rev-vdW-DF2 run on Ta₂NiIrPt₂Zn₂ (space group C222), (001) plane strained biaxially by -1.6% finished: density of states within about 0.2 eV of the Fermi level = 0.609 states/eV per atom
PET-OMat-S (machine-learned potential) run on vacancy-ordered double perovskite Cs₂SnBr₆ finished: volume = 39.8 Å³/atom
PET-OMAD-S (machine-learned potential) run on Mo₆SnPt (space group Pm-3) finished: bulk modulus = 247 GPa
vdW-DF-cx run on Ti3TaN (space group Pm-3m) finished: volume = 14.2 Å³/atom
r2SCAN meta-GGA run on wurtzite BeS, under 1.5 GPa pressure (remark: without LO-TO splitting) finished: top optical phonon = 616 cm-1
PET-OMAD-S (machine-learned potential) run on Sc₂Se₂Te (space group Immm) (remark: without LO-TO splitting) finished: top optical phonon = 251 cm-1
SOGGA run on TlIn₃H₄S₄ (space group P1) (remark: doubtful: it includes the strain energy of another functional's geometry) finished: energy of formation = -0.25 eV/atom
DFT (PBEsol) run on SrMn₂Sb₂ (space group P-3m1), (0001) plane strained biaxially by +1% (remark: not the ground state) finished: volume = 25.1 Å³/atom
WC run on ZrAgCu (space group I4mm) finished: density of states within about 0.2 eV of the Fermi level = 0.542 states/eV per atom, mean Fermi velocity = 2.812 10⁵ m/s
DFT (PBEsol) run on Cr2Co (space group Fd-3m) finished: energy of formation = 0.27 eV/atom
HSE06 hybrid DFT run on defect chalcopyrite MnGa₂S₄, (001) plane strained biaxially by -3% finished: net moment = 0.71 μB/atom
DFT (PBEsol) run on TlHGeF₆ (space group P1) finished: density = 4.604 g/cm³, mean distance to the nearest neighbour = 1.670 Å, mean distance from the Ge site to its 6 nearest neighbours = 1.837 Å